formula & space group & system & method & remark & result & experiment \\
\hline
Ta$_{3}$V$_{3}$C & Fd-3m & - & r²SCAN & - & volume per atom 14.2 Å^3/atom & - \\
Mn3AlB4 & Pmmm & - & r²SCAN & - & volume per atom 8.9 Å^3/atom & - \\
monoclinic Cd(OH)$_{2}$ & - & - & derived from HSE06, and from the study of self-trapping (r2SCAN, with the carrier's self-interaction removed) & - & calculated E$_{g}$ − STH level depth 2.44 eV & - \\
Mn$_{2}$Ga$_{2}$C & P6$_{3}$/mmc & - & r²SCAN & - & calculated band gap 0.00 eV & - \\
Sm$_{3}$Ge$_{6}$N$_{11}$ & P4bm & - & r²SCAN & - & crystal density 6.31 g cm⁻³; energy above the lowest-energy combination of other phases -37 meV atom⁻¹ & - \\
BiGaCl$_{4}$ & P-4 & - & r²SCAN & - & crystal density 3.16 g cm⁻³; energy above the lowest-energy combination of other phases 35 meV atom⁻¹; energy of cohesion 2.84 eV atom⁻¹ & - \\
BiB$_{2}$Se$_{4}$ & P4/nnc & - & the study of doping limits (r2SCAN+rVV10, against HSE06's band edges) & - & p-type doping limit above the VBM 0.20 eV; E$_{C}$ − E$_{F}$ at the n-type doping limit 1.33 eV; larger of the n-type and p-type doping limits 1.33 eV & - \\
Zn$_{2}$ScTi$_{2}$NbO$_{10}$ & Pbcm & (0 1 0)-oriented surface & r²SCAN & - & surface energy σ 0.88 J m-2 & - \\
CuNi$_{40}$IrTe$_{32}$ & Pm & - & r²SCAN & - & energy above the lowest-energy combination of other phases 22 meV atom⁻¹; DOS at the Fermi level 0.59 per eV per atom & - \\
Mn$_{4}$CrO$_{8}$ & C2/m & - & r2SCAN+U & - & E$_{form}$ -1.98 eV atom⁻¹ & - \\
Y$_{3}$Pt$_{5}$Se & I4/mmm & - & r²SCAN & - & volume per atom 19.7 Å^3/atom & - \\
ZnBe3Te4 & P-43m & - & G0W0 with spin-orbit coupling & - & calculated band gap 2.88 eV & - \\
Fe$_{7}$Rh$_{2}$Al & P4/mmm & - & r²SCAN & - & crystal density 8.38 g cm⁻³; energy above the lowest-energy combination of other phases -1 meV atom⁻¹; energy of cohesion 5.01 eV atom⁻¹; DOS at the Fermi level 0.44 per eV per atom & - \\
MgS & F-43m & - & r2SCAN, without spin-orbit coupling, over all directions & - & electron effective mass m* 0.29 m_0 & - \\
Mg$_{3}$Te$_{2}$Se & Cmc2$_{1}$ & - & the study of doping limits (r2SCAN+rVV10, against HSE06's band edges) & - & p-type doping limit above the VBM 0.31 eV; E$_{C}$ − E$_{F}$ at the n-type doping limit -0.18 eV; larger of the n-type and p-type doping limits 0.31 eV & - \\
Ca$_{3}$Ga$_{2}$P$_{4}$ & C2/c & - & r²SCAN & - & crystal density 3.18 g cm⁻³; energy above the lowest-energy combination of other phases -2 meV atom⁻¹; energy of cohesion 3.89 eV atom⁻¹ & density 3.174 g/cm³ (monoclinic, single crystal, 200 K, X-ray density) \\
Cs$_{3}$LaH$_{6}$ & Fm-3m & - & HSE06 & - & magnetic moment 0.00 μB per atom & - \\
CaSi$_{2}$Se$_{5}$ & Pbam & - & r²SCAN & - & crystal density 3.54 g cm⁻³; energy of cohesion 3.95 eV atom⁻¹ & - \\
Tm$_{2}$InTe & Cmcm & - & r2SCAN+rVV10 & 4f moments left out & magnetic moment 0.00 μB per atom & - \\
ReVSi4 & C2/m, monoclinic & (110) facet & r²SCAN & - & E$_{vac}$ − E$_{F}$ 5.03 eV & - \\
LaAlN$_{2}$ & I-42d & - & HSE06+D3 & - & calculated band gap 3.28 eV & - \\
NaLiSc$_{2}$Te$_{4}$ & R-3m & - & r2SCAN+rVV10 & - & G 25 GPa; elastic modulus 61 GPa & - \\
Mn$_{6}$Ge & P-1 & (1 1 1)-oriented surface, slab: large & RPBE & relaxed again to an a axis 8% shorter than its try's & hydrogen adsorption energy calculated with the RPBE functional -0.60 eV; nitrogen adsorption energy calculated with the RPBE functional -1.04 eV; hydrogen adsorption energy minus nitrogen adsorption energy calculated with the RPBE functional 0.43 eV & - \\
Zr3CoSi3 & Pnma & - & r²SCAN & - & crystal density 6.04 g cm⁻³; energy above the lowest-energy combination of other phases 59 meV atom⁻¹; energy of cohesion 5.98 eV atom⁻¹; DOS at the Fermi level 0.58 per eV per atom & - \\
Hf$_{18}$C$_{12}$Te$_{5}$ & P-31m & - & r²SCAN & - & volume per atom 16.1 Å^3/atom & - \\
YCo$_{4}$B$_{4}$ & P4$_{2}$/nmc & - & r²SCAN & the magnetic order is undecided & largest site-resolved magnetic moment 0.79 μB; saturation magnetization 0.00 T; Fermi-level spin polarization magnitude 0.00 %; energy of the lowest non-ferromagnetic order relative to the ferromagnetic state -2 meV per magnetic atom & - \\
KHf$_{2}$S$_{4}$ & P2$_{1}$/m & - & r²SCAN & - & incompressibility 40 GPa & - \\
FeZr4Ru3Te4 & Pm & - & r2SCAN+rVV10 & - & crystal density 9.23 g cm⁻³; energy above the lowest-energy combination of other phases 284 meV atom⁻¹; energy of cohesion 5.43 eV atom⁻¹; DOS at the Fermi level 0.31 per eV per atom & - \\
L12 PtAu$_{3}$ & Pm-3m & (1 1 0)-oriented surface & r²SCAN & - & surface energy σ 1.21 J m-2 & - \\
Cs$_{2}$S$_{3}$O$_{10}$ & C2/c & - & a learned potential, on slabs that it relaxed and DFT didn't & - & average surface energy of the equilibrium crystal shape from slabs relaxed with a machine-learned potential rather than DFT 0.15 J m-2; percentage area of the dominant form in the equilibrium habit, from slabs optimised with a machine-learned interatomic potential and not DFT 27 %; equilibrium morphology flatness from MLFF-optimised slabs without DFT re-optimisation 1.02; Wulff shape elongation (MLIP-relaxed slabs, no DFT relaxation) 1.02; equilibrium morphology sphericity (slabs optimised by ML potential, not by DFT) 0.88 & - \\
Na$_{2}$HgSe$_{2}$ & C2/m & neutral Vac$_{\mathrm{Se}}$ defect, Se-rich conditions & r2SCAN+rVV10 & - & E$_{f}$ 1.75 eV & - \\
Ti$_{7}$N$_{8}$ & Fm-3m & - & the RPA on formation and cohesion (on r2SCAN's orbitals) & from hcp Ti & compound formation energy from RPA total energies -1.62 eV atom⁻¹ & - \\